rev-vdW-DF2 predicts that the CH<sub>3</sub>C(CH<sub>2</sub>)N adsorbate on a Ni/Si-terminated NiSi(010) slab (bulk axes b < a < c) (remark: this method missed its lab check) has a formation energy relative to CH<sub>4</sub>(g), NH<sub>3</sub>(g) and H<sub>2</sub>(g) of 1.86 eV.

r2SCAN+rVV10//rev-vdW-DF2 predicts that atomic B adsorbate on the TaSi<sub>2</sub>(10-12) surface with Si termination (remark: the same calculation in rev-vdW-DF2 missed its lab check) has an E<sub>f</sub> (vs. BH<sub>3</sub>(g), H<sub>2</sub>(g)) of -0.97 eV.

rev-vdW-DF2 gives atomic O adsorbed on Mo(110) precovered with 1.7 PhEt per nm² (1.75 nm² cell, PhEt: ethylbenzene) (remark: this method missed its lab check on clean surfaces; the search may have missed a lower arrangement of the layer) an E<sub>f</sub> (vs. H<sub>2</sub>O(g), H<sub>2</sub>(g)) of -1.88 eV.

rev-vdW-DF2 predicts that cyclo[C(CHCH)CHCHCHCH] adsorbed on Ru(10-11) (remark: this method missed its lab check) has an E<sub>f</sub> (vs. CH<sub>4</sub>(g), H<sub>2</sub>(g)) of 4.93 eV.

r2SCAN+rVV10//rev-vdW-DF2 predicts that Rh(111) with adsorbed cyclo-C(CH<sub>3</sub>)CHC(CH<sub>3</sub>)OSiO (remark: the same calculation in rev-vdW-DF2 missed its lab check; the slab's lower magnetic state isn't used) has an E<sub>form</sub> using CH<sub>4</sub>, H<sub>2</sub>O, SiH<sub>4</sub> and H<sub>2</sub> gases as references of 2.62 eV.

RPBE//rev-vdW-DF2 predicts that cyclo[CH(SiCl)CHCHCHCH] adsorbed on Co/Si-terminated CoSi(100) (remark: the same calculation in rev-vdW-DF2 missed its lab check) has an E<sub>form</sub> using HCl, SiH<sub>4</sub>, CH<sub>4</sub> and H<sub>2</sub> gases as references of 5.34 eV.

HISS gives the O-site F dopant in a-InGaZnO<sub>4</sub> (at an O site originally bonded to Zn at 1.91 Å, In at 2.16 Å, In at 2.16 Å, In at 2.29 Å, Fermi level at the conduction band minimum, against ½F2 and ½O2) (remark: a learned potential made the glass; not checked against measurements; one site in one model; includes a lasting rearrangement of the glass) an energy of formation for charge state -1 of 1.34 eV.

RPBE//rev-vdW-DF2 predicts that TaH3Cp adsorbed on N-terminated ε-TaN(10-11) (remark: the same calculation in rev-vdW-DF2 missed its lab check) has an E<sub>form</sub> (ref. Ta(s), CH<sub>4</sub>(g), H<sub>2</sub>(g)) of 3.45 eV.